DFT results

crystal & symmetry & system & functional & remark & result \\
\hline
CsNdTe2 & R-3m & - & HSE06 & 4f levels left out & theoretical least direct gap 2.63 eV; theoretical band gap with spin-orbit coupling 1.60 eV \\
HfTi5N4 & C2/m & - & r²SCAN+rVV10 & - & volume 11.7 Å³/atom \\
Sc3IrO6 & R-3 & interstitial Ag & the study of a defect (r²SCAN, against HSE06's band edges) & - & defect's formation energy in mid-gap, under the growth that favours it 3.95 eV; interstitial's formation energy in mid-gap, from its element 3.95 eV \\
Y$_7$Al$_{24}$NbO$_{48}$ & No. 1 & - & r2SCAN & the magnetic order is undecided & largest atomic moment 1.07 μB; magnetisation 0.03 T; lead of parallel spins over the best other order 0.0 meV per magnetic atom \\
Mg$_3$WO$_6$ & No. 148 & - & r2SCAN & - & volume 10.9 Å³/atom \\
NiGaAl & F-43m & (111) surface, no spin & PBEsol & - & surface energy 1.43 J/m2 \\
FeAl$_{35}$As$_{36}$ & No. 164 & NSP calculation & r2SCAN & - & density 4.75 g/cm³; cohesive energy 3.53 eV/atom; states at Fermi level 0.173 per eV per atom \\
Sr$_3$Al$_5$ & No. 194 & - & r2SCAN & - & shear modulus 30 GPa; Young's modulus 74 GPa \\
YSbSe$_3$ & No. 62 & - & G0W0 from r²SCAN (with r²SCAN's spin-orbit coupling added) & - & theoretical least direct gap by G0W0 with spin-orbit coupling 1.58 eV; theoretical excess of the least direct gap over the band gap by G0W0 with spin-orbit coupling 0.08 eV \\
Cs$_2$CaTe$_2$(0 1 0) & No. 72 & - & r2SCAN & - & ionization energy 3.85 eV \\
Nd2MnGaO6 & P21/c & - & r2SCAN & - & density 7.19 g/cm³; energy above competing phases 4 meV/atom \\
LiSnTe$_2$(0 0 1) & No. 15 & - & r²SCAN+rVV10 & - & work function 4.92 eV \\
Zr5TaC6 & C2/m & (111) surface, sites: 1 & RPA, on RPBE's structures & - & adsorption energy of OH in the RPA -1.63 eV \\
full-Heusler Fe$_2$MnGe(1 1 0) & - & - & RPBE & relaxed again into space group I4/mmm & adsorption energy of H by RPBE -0.73 eV; adsorption energy of CH3 by RPBE 0.54 eV; adsorption energy of H less that of CH3 by RPBE -1.27 eV \\
calcium azide (Ca(N$_3$)$_2$) & No. 70 & - & r²SCAN+rVV10 & - & net moment 0.00 μB/atom \\
Ca$_8$Y$_7$Bi$_8$AlSe$_{32}$ & No. 8 & - & HSEsol & - & energy of formation -1.47 eV/atom \\
Al$_2$BiAs & No. 122 & Si$_{Al}$ center & a hydrogen-like model (on r²SCAN's band mass) & a hydrogen-like estimate & defect's donor level by HSE06, below the conduction-band bottom 0.01 eV; defect's deepest level by HSE06, from the nearer band edge 0.01 eV \\
In$_8$Tc(PF$_6$)$_7$F$_6$ & No. 1 & - & r2SCAN & - & shear modulus 5 GPa; Young's modulus 12 GPa \\
MgCoAl$_4$ & No. 63 & - & r2SCAN & - & theoretical band gap 0.00 eV \\
TbInGe$_2$O$_7$ & No. 5 & - & r2SCAN & - & bulk modulus 132 GPa \\
layered hexagonal MgMoN$_2$(0001) & - & - & PBEsol & - & surface energy 2.60 J/m2 \\
Mn$_{13}$Al$_4$Ge$_2$Sb$_2$O$_{28}$ & No. 12 & - & r²SCAN+U & the magnetic order is undecided & largest atomic moment 4.31 μB; magnetisation 0.10 T; lead of parallel spins over the best other order -45 meV per magnetic atom \\
Sr$_8$Mn$_3$N$_8$ & No. 12 & - & r²SCAN+U & - & energy of formation -0.70 eV/atom \\
Li2BaSiTe4 & I-42m & - & HSE06+D3 & - & theoretical band gap 1.22 eV \\
YFe$_3$ & No. 166 & - & r2SCAN & - & shear modulus 55 GPa; Young's modulus 142 GPa \\
Rb$_4$SiS$_4$ & No. 137 & - & r²SCAN+rVV10 & - & volume 30.9 Å³/atom \\
Li$_2$Mn$_2$C$_{12}$O$_{12}$·2H$_2$O & No. 14 & - & r2SCAN & - & energy of formation -1.08 eV/atom \\
Y$_3$MnCo$_8$(0001) & No. 166 & - & r2SCAN & - & work function 2.96 eV \\
Fe4CoIn2 & R-3m & (01-15) surface & r2SCAN & - & surface energy 1.45 J/m2 \\
apatite-type Ba$_5$Re$_3$O$_{15}$I & - & - & r²SCAN+rVV10 & - & energy of formation -2.58 eV/atom \\
L12 LuAl$_3$(1 1 1) & - & - & r2SCAN & - & surface energy 1.38 J/m2 \\
LaMg$_5$Ir$_2$ & No. 71 & - & r2SCAN & - & density 6.31 g/cm³; energy above competing phases 13 meV/atom; cohesive energy 3.76 eV/atom; states at Fermi level 0.39 per eV per atom \\